DFT results

At the r2SCAN level, Gd2Cu10P7 (P-3m1) shows a formation enthalpy of -0.48 eV atom⁻¹.
At the r2SCAN level, NaMgPd3Tl (P-6m2) shows a formation enthalpy of -0.30 eV atom⁻¹.
According to HSE06, NaAuS2 (Pmmm) has a formation enthalpy of -0.47 eV atom⁻¹.
According to r2SCAN, LaGaAl (I41md) has a formation enthalpy of -0.67 eV atom⁻¹.
At the r2SCAN level, Ca2Pt2Zn (Immm) shows a formation enthalpy of -0.95 eV atom⁻¹.
According to r2SCAN, Gd2O2(SO4) (C2/c) has a formation enthalpy of -2.90 eV atom⁻¹.
According to r2SCAN+rVV10, PbLu2O4 (Cmcm) has a formation enthalpy of -3.05 eV atom⁻¹.
According to PBE, TiBeSi (P63/mmc) has a formation enthalpy of -0.54 eV atom⁻¹.